Relaxed structures from a DFT study of the reaction Ti(N(CH3)2)2Cl2* → Ti(CH3NCH2)(N(CH3)2)Cl2* + H* on Al-terminated Al3Ti(110) precovered with 2.9 CH3CH(CH2)CH3 per nm²

They can include metastable forms and reference structures, such as a clean host or a free molecule. Learned potentials proposed many of the starting structures, and made any amorphous part.

A slab (Al66C16H36Ti18), relaxed in rev-vdW-DF2 with the first 48 atoms held:
136
Lattice="10.842 0 0 -2.7105 12.9145 0 0 0 27.5" pbc="T T F"
Al 1.355 2.152 6
Al 4.066 2.152 6
Al 6.776 2.152 6
Al 9.487 2.152 6
Al -1.355 6.457 6
Al 1.355 6.457 6
Al 4.066 6.457 6
Al 6.776 6.457 6
Al -1.355 10.762 6
Al 1.355 10.762 6
Al 4.066 10.762 6
Al 6.776 10.762 6
Al 0 0 7.355
Ti 2.711 0 7.355
Al 5.421 0 7.355
Ti 8.132 0 7.355
Ti 0 4.305 7.355
Al 2.71 4.305 7.355
Ti 5.421 4.305 7.355
Al 8.132 4.305 7.355
Al 0 8.61 7.355
Ti 2.711 8.61 7.355
Al 5.421 8.61 7.355
Ti 8.131 8.61 7.355
Al 1.355 2.152 8.71
Al 4.066 2.152 8.71
Al 6.776 2.152 8.71
Al 9.487 2.152 8.71
Al -1.355 6.457 8.71
Al 1.355 6.457 8.71
Al 4.066 6.457 8.71
Al 6.776 6.457 8.71
Al -1.355 10.762 8.71
Al 1.355 10.762 8.71
Al 4.066 10.762 8.71
Al 6.776 10.762 8.71
Ti 0 0 10.066
Al 2.711 0 10.066
Ti 5.421 0 10.066
Al 8.132 0 10.066
Al 0 4.305 10.066
Ti 2.71 4.305 10.066
Al 5.421 4.305 10.066
Ti 8.132 4.305 10.066
Ti 0 8.61 10.066
Al 2.711 8.61 10.066
Ti 5.421 8.61 10.066
Al 8.131 8.61 10.066
Al 1.355 10.758 11.337
Al 6.782 10.766 11.317
Al 6.773 2.15 11.359
Al 1.364 2.158 11.369
Al 4.067 2.155 11.401
Al 9.471 6.449 11.378
Al 4.063 6.459 11.366
Al 6.769 6.459 11.404
Al 9.491 2.135 11.481
Al 1.348 6.454 11.483
Al -1.355 10.774 11.498
Al 4.068 10.764 11.483
Ti 8.135 -0.001 12.73
Ti 2.732 0.02 12.752
Ti -0.007 4.287 12.768
Ti 5.419 4.307 12.766
Ti 2.707 8.604 12.758
Ti 8.114 8.608 12.755
Al 0.011 0.035 12.937
Al 8.139 4.244 13.018
Al 2.7 4.375 12.95
Al -0.011 8.581 13.03
Al 5.404 8.647 12.966
Al 2.73 12.867 12.966
Al 1.352 10.739 13.942
Al 6.779 10.769 13.907
Al 6.752 2.124 13.987
Al 1.386 2.193 14.005
Al 4.068 2.158 14.046
Al 9.457 6.441 14.012
Al 4.093 6.496 13.998
Al 6.778 6.454 14.045
Al -1.36 10.794 14.327
Al 4.071 10.762 14.344
Al 9.49 2.147 14.353
Al 1.349 6.441 14.355
H 5.503 8.607 16.061
H 9.166 0.501 16.267
C 9.585 1.527 16.296
C 1.631 6.112 16.341
H 0.563 9.346 16.341
C -1.622 11.167 16.309
H 7.178 3.093 16.364
H 0.206 4.488 16.391
H 2.598 5.571 16.382
C 4.072 10.992 16.364
H 8.159 11.46 16.434
H -0.181 1.4 16.526
H -1.033 12.077 16.539
H -1.045 6.703 16.596
H 3.191 11.632 16.575
H 4.955 11.595 16.649
H 1.803 7.074 16.859
H 3.186 9.087 16.87
H -1.802 9.131 17.014
H 6.93 1.475 17.097
C 0.562 5.285 17.076
C 5.312 8.911 17.104
C 7.41 2.46 17.241
C 4.021 9.722 17.227
C 0.232 9.775 17.303
C -1.271 10.059 17.308
C 8.919 2.308 17.436
H 6.178 9.509 17.438
H 9.356 3.322 17.468
C -0.638 6.148 17.464
H 0.796 10.709 17.469
H 5.277 7.998 17.72
H 9.383 5.547 17.886
H 1.964 3.914 18.039
H 6.932 2.94 18.11
H 0.521 9.066 18.095
H -0.346 6.903 18.212
C 1.147 4.598 18.317
C 3.759 10.066 18.699
C -1.735 10.435 18.722
H 8.026 10.638 18.746
H 8.762 0.618 18.801
C 9.207 1.627 18.781
H 2.827 10.638 18.819
H 10.29 1.518 18.947
H 0.383 4.017 18.858
H 1.558 5.348 19.014
H 4.584 10.678 19.1
H -1.216 11.345 19.066
H 3.683 9.155 19.316
H -1.521 9.629 19.443
H 8.786 2.2 19.623
